| Compound | Symmetry | Functional | Remark | Energy of mixing from AuBi and AuIn in the P63/mmc structure [meV/atom] |
|---|---|---|---|---|
| BiInAu<sub>2</sub> | P-6m2, no. 187 | vdW-DF-cx | doubtful: it includes the strain energy of another functional's geometry | 13.02 |
| Bi<sub>5</sub>InAu<sub>6</sub> | R32, no. 155 | hybrid DFT (HSE06) | doubtful | 7.429 |